Q: What does Boltzmann equation in the hybrid HSE06, with Ba's mass set to 40 give for trigonal MnBaTeO₆ [P312, No. 149] (temperature: 300, mass of: Ba, mass: 40.0) (remark: without scattering by spins)?
A: The κL along b at room temperature (BTE, HSE06, one element's mass modified) is 13.47 W/(m·K) and the c-axis κL at room temperature (HSE06, phonon BTE, one element's mass modified) is 4.59 W/(m·K).

Q: What does Boltzmann equation in the hybrid HSE06, with Ca's mass set to 6.9 give for rhombohedral CaVO₂ (calcium vanadium oxide) [R3̄m, No. 166] (temperature: 300, mass of: Ca, mass: 6.9) (remark: without scattering by spins)?
A: The κL along b at room temperature (BTE, HSE06, one element's mass modified) is 29.65 W/(m·K) and the c-axis κL at room temperature (HSE06, phonon BTE, one element's mass modified) is 24.15 W/(m·K).